According to r²SCAN, triclinic Y₃SbO₇ (P1̄) (remark: without LO-TO splitting) has a maximum zone-center phonon frequency (no LO-TO splitting) of 783 cm^-1.